{"formula": "α-gallium mononitride", "case": "F–vacancy complex (F_N–V_Ga), q = +2, S = 3/2, approximate Cs symmetry", "xc": "DD-PBE0 on HSE06 geometries", "remark": "a state with opposed spins is lower; the ground state is unsure", "net unpaired spin on all fluorine atoms combined [electrons]": 0.01, "net unpaired spin on all gallium atoms combined [electrons]": -0.02, "net unpaired spin on all nitrogen atoms combined [electrons]": 3.01}
{"formula": "diamond cubic elemental silicon", "case": "vacancy–F complex (V_Si–Fᵢ), q = -1, S = 1, approx. C3v", "xc": "r²SCAN on HSE06 geometries", "net unpaired spin on all fluorine atoms combined [electrons]": 0.06, "net unpaired spin on all silicon atoms combined [electrons]": 1.94}
{"formula": "α-quartz SiO2", "sg": "P3221", "case": "interstitial F next to interstitial H, charge +1, spin 1/2, about C1 symmetry", "xc": "r²SCAN on HSE06 geometries", "remark": "HSE06, which gave the structure, may spread the hole too far", "net unpaired spin on all fluorine atoms combined [electrons]": 0.15, "net unpaired spin on all hydrogen atoms combined [electrons]": 0.00, "net unpaired spin on all oxygen atoms combined [electrons]": 0.87, "net unpaired spin on all silicon atoms combined [electrons]": -0.02}
{"formula": "cubic diindium trioxide", "case": "N–F complex (N_O–Fᵢ), -1 charge state, S = 1/2, symmetry close to C1", "xc": "PBEsol on HSE06 geometries", "remark": "a lower, rearranged state exists", "net unpaired spin on all fluorine atoms combined [electrons]": 0.00, "net unpaired spin on all indium atoms combined [electrons]": 0.00, "net unpaired spin on all nitrogen atoms combined [electrons]": 0.75, "net unpaired spin on all oxygen atoms combined [electrons]": 0.25}
{"formula": "cassiterite (tin(IV) oxide)", "case": "F–vacancy complex (F_O–V_Sn), -2 charge state, S = 1/2, symmetry close to C1", "xc": "PBEsol on HSE06 geometries", "net unpaired spin on all fluorine atoms combined [electrons]": 0.00, "net unpaired spin on all oxygen atoms combined [electrons]": 1.02, "net unpaired spin on all tin atoms combined [electrons]": -0.02}
{"formula": "HfZrO4", "sg": "Pc", "case": "F on O's site, polar orthorhombic phase, Hf and Zr in alternate (001) planes, charge 0, spin 1/2, on the O site with 1 Hf and 2 Zr at a mean 2.11 Å, about C1 symmetry", "xc": "PBEsol on HSE06 geometries", "net unpaired spin on all fluorine atoms combined [electrons]": 0.01, "net unpaired spin on all hafnium atoms combined [electrons]": 0.15, "net unpaired spin on all oxygen atoms combined [electrons]": 0.30, "net unpaired spin on all zirconium atoms combined [electrons]": 0.54}
{"formula": "baddeleyite-type hafnium(IV) oxide", "case": "F–vacancy complex (F_O–V_O), q = -2, S = 1/2, 4-fold and 3-fold coordinated O sites with mean Hf–O distances of 2.20 and 2.08 Å, approximate C1 symmetry", "xc": "PBEsol on HSE06 geometries", "net unpaired spin on all fluorine atoms combined [electrons]": 0.00, "net unpaired spin on all hafnium atoms combined [electrons]": 0.67, "net unpaired spin on all oxygen atoms combined [electrons]": 0.33}
{"formula": "sinoite (disilicon dinitride oxide)", "case": "F–vacancy complex (F_O–V_Si), q = -1, S = 1, approximate C1 symmetry", "xc": "DD-PBE0 on HSE06 geometries", "net unpaired spin on all fluorine atoms combined [electrons]": 0.00, "net unpaired spin on all nitrogen atoms combined [electrons]": 1.93, "net unpaired spin on all oxygen atoms combined [electrons]": 0.02, "net unpaired spin on all silicon atoms combined [electrons]": 0.05}
{"formula": "monoclinic ZrO2", "sg": "P21/c", "case": "F on O's site next to a vacancy of O, charge 0, spin 1/2, on the O site with 4 Zr at a mean 2.21 Å and the O site with 3 Zr at a mean 2.09 Å, about C1 symmetry", "xc": "PBEsol on HSE06 geometries", "net unpaired spin on all fluorine atoms combined [electrons]": 0.04, "net unpaired spin on all oxygen atoms combined [electrons]": 0.24, "net unpaired spin on all zirconium atoms combined [electrons]": 0.72}
{"formula": "beta-gallium sesquioxide", "case": "F–vacancy complex (F_O–V_Ga), q = -1, S = 1/2, Ga site (4 O neighbors, d_avg = 1.84 Å) and O site (3 Ga neighbors, d_avg = 1.91 Å), near-Cs symmetry", "xc": "DFT-HSE06", "net unpaired spin on all fluorine atoms combined [electrons]": 0.00, "net unpaired spin on all gallium atoms combined [electrons]": -0.02, "net unpaired spin on all oxygen atoms combined [electrons]": 1.02}
{"formula": "zinc-blende SiGe", "sg": "F-43m", "case": "vacancy of Ge next to interstitial F, an ordered alloy, charge -1, spin 1, about Cs symmetry", "xc": "r²SCAN on HSE06 geometries", "net unpaired spin on all fluorine atoms combined [electrons]": 0.05, "net unpaired spin on all germanium atoms combined [electrons]": 1.29, "net unpaired spin on all silicon atoms combined [electrons]": 0.66}
{"formula": "indium gallium zinc oxide (InGaZnO₄)", "sg": "P2/m", "case": "Sn–F complex (Sn_Ga–Fᵢ), spin-1/2 centre with charge +1 and pseudo-Cs symmetry, Ga/Zn row-ordered structure", "xc": "DFT-HSE06", "net unpaired spin on all fluorine atoms combined [electrons]": 0.02, "net unpaired spin on all gallium atoms combined [electrons]": -0.02, "net unpaired spin on all indium atoms combined [electrons]": 0.00, "net unpaired spin on all oxygen atoms combined [electrons]": 0.99, "net unpaired spin on all tin atoms combined [electrons]": 0.00, "net unpaired spin on all zinc atoms combined [electrons]": 0.01}
{"formula": "wurtzite ZnO", "sg": "P63mc", "case": "F on O's site next to a vacancy of Zn, charge +1, spin 1, about Cs symmetry", "xc": "DFT-HSE06", "net unpaired spin on all fluorine atoms combined [electrons]": 0.00, "net unpaired spin on all oxygen atoms combined [electrons]": 1.96, "net unpaired spin on all zinc atoms combined [electrons]": 0.04}